First-principles data

| Crystal | Space group | System | Method | Remark | Result | observed |
|---|---|---|---|---|---|---|
| SnI2O6F2 | P21 | neutral I vacancy (site 2 of 2), 44-atom cell, from the pure elements | SevenNet-0+D3(BJ) (machine-learned potential) | - | E_form 4.17 eV | - |
| Ta4NbC4 | I4/m | - | PET-OMat-S (machine-learned potential) | - | atomic volume 12.3 Å³ per atom | - |
| 1T-platinum disulfide | - | Ru_Pt, 1 out of 9 | r2SCAN+D3(BJ) | doubtful: the moment doesn't fit the electron count, so bands are partly filled on this k-mesh | net spin magnetic moment per cell 1.376 μB; largest local magnetic moment (spin contribution) 0.620 μB | - |
| As2Nb5Si | C2/c, #15 | As_Si^×, 32-atom host supercell, chemical potentials taken from the elemental phases | PBEsol | doubtful: it relaxed to a cell whose proportions differ from the given one's by over 8% | E_form 0.83 eV | - |
| Co3FeGa2 | P4/mmm, #123 | - | PBEsol | - | density of states within about 0.4 eV of the Fermi energy 0.575 states/eV per atom; degree of spin polarisation around EF -13.04 %; largest local magnetic moment (spin contribution) 2.817 μB | - |
| Ca3STe2(10-10) slab | P63/mmc, #194 | 3.7 Å slab | HSE06 | - | CBM depth below vacuum 2.72 eV | - |
| CuF6Sr2 | Cmce, #64 | Au_Cu, 1 out of 4 | DD-RSH-CAM | doubtful | calculated largest gap near EF 7.469 eV | - |
| Mg3Ni4Sr2Zn3 | Cmmm, #65 | - | WC | - | density of states within about 0.4 eV of the Fermi energy 0.518 states/eV per atom | - |
| As2O3 | C2 | sheet, 1 layer | BEEF-vdW | doubtful | electron effective mass 4.37 m₀ | - |
| Ag6CuLa4Ni | Fmm2, #42 | - | MACE-MPA-0 (machine-learned potential) | - | ω_max(Γ) of the simulation cell 164.7 1/cm | - |
| Ga | Cmcm | (010) surface, 12.0 Å film | HSE06 | - | calculated electronic band gap 0.00 eV | bulk Ga (Cmce): band gap 0 eV (a metal, no gap) |
| F6PdSr | R-3, #148 | O_F, 1 out of 24 | SevenNet-l3i5 (machine-learned potential) | - | substitutional energy 2.89 eV | - |
| Ca2Pd3Zn | R-3m | - | vdW-DF3-opt1 | - | density of states within about 0.4 eV of the Fermi energy 0.345 states/eV per atom | - |
| C4MoNb2W(11-20) slab | P3m1, #156 | 5.9 Å slab | HISS | - | vacuum work function 4.09 eV | - |
| FeIr2Rh | Pmm2, #25 | - | PBEsol | not the ground state | magnetic moment 0.56 μ_B/atom | - |
| Sc3Te2Se2 | C2/m | - | OFR2 | - | density of states within about 0.2 eV of the Fermi energy 0.352 states/eV per atom | - |